DFT results

Formula  Symmetry  Functional  Result
TlBiW2O8  C2/c  r2SCAN  Bi 6p orbital occupancy per atom 1.1; Bi 6p-band center vs. VBM (occupied states) -4.33 eV; W 5d orbital occupancy per atom 3.1; W 5d-band center vs. VBM (occupied states) -4.45 eV; O 2p orbital occupancy per atom 4.8; O 2p-band center vs. VBM (occupied states) -2.81 eV
CuHg2F8  C2/m  r2SCAN  Cu 3d orbital occupancy per atom 8.6; band center ε_3d − E_F of occupied Cu states -3.89 eV; Hg 5d orbital occupancy per atom 9.8; band center ε_5d − E_F of occupied Hg states -3.88 eV; F 2p orbital occupancy per atom 5.6; band center ε_2p − E_F of occupied F states -2.51 eV
Zr2Ni3Ga  P63/mmc  r2SCAN  Ga 4p orbital occupancy per atom 2.7; band center ε_4p − E_F of occupied Ga states -3.30 eV
Ti2NiPd  Pm  r2SCAN  Ti 3d orbital occupancy per atom 2.9; band center ε_3d − E_F of occupied Ti states -1.91 eV; Ni 3d orbital occupancy per atom 8.8; band center ε_3d − E_F of occupied Ni states -2.18 eV; Pd 4d orbital occupancy per atom 9.1; band center ε_4d − E_F of occupied Pd states -4.30 eV
Ba6AsTe2I3  C2/m  r²SCAN+rVV10  Ba 5p orbital occupancy per atom 6.0; band center ε_5p − E_F of occupied Ba states -14.94 eV; As 4s orbital occupancy per atom 1.8; band center ε_4s − E_F of occupied As states -10.17 eV; As 4p orbital occupancy per atom 5.0; band center ε_4p − E_F of occupied As states -2.25 eV
Hf5TaCo6  Immm  r2SCAN  Hf 5d orbital occupancy per atom 3.2; band center ε_5d − E_F of occupied Hf states -2.67 eV; Ta 5d orbital occupancy per atom 4.1; band center ε_5d − E_F of occupied Ta states -2.60 eV; Co 3d orbital occupancy per atom 7.7; band center ε_3d − E_F of occupied Co states -2.60 eV
La6P5Te  C2/m  r²SCAN+rVV10  La 5d orbital occupancy per atom 1.9; La 4f orbital occupancy per atom 0.2; band center ε_4f − E_F of occupied La states -2.01 eV; P 3p orbital occupancy per atom 3.9; band center ε_3p − E_F of occupied P states -2.23 eV; Te 5s orbital occupancy per atom 1.5
PdSnSb  F-43m  r2SCAN  Sb 5s orbital occupancy per atom 1.7; band center ε_5s − E_F of occupied Sb states -9.36 eV; Sb 5p orbital occupancy per atom 3.2; band center ε_5p − E_F of occupied Sb states -3.56 eV
LaPd6Te2  I4mm  r2SCAN  Te 5s orbital occupancy per atom 1.8; band center ε_5s − E_F of occupied Te states -12.08 eV; Te 5p orbital occupancy per atom 4.1; band center ε_5p − E_F of occupied Te states -3.97 eV
CaAgZnIn  F-43m  r2SCAN  In 5p orbital occupancy per atom 3.4; band center ε_5p − E_F of occupied In states -2.32 eV
SiI3 (disilicon hexaiodide)  R-3  r²SCAN+rVV10  Si 3p orbital occupancy per atom 2.4; I 5p orbital occupancy per atom 5.1; I 5p-band center vs. VBM (occupied states) -1.44 eV
SrTeCl6  R-3  r²SCAN+rVV10  Te 5s orbital occupancy per atom 2.0; Te 5s-band center vs. VBM (occupied states) -10.32 eV; Te 5p orbital occupancy per atom 2.5; Cl 3p orbital occupancy per atom 5.5; Cl 3p-band center vs. VBM (occupied states) -1.81 eV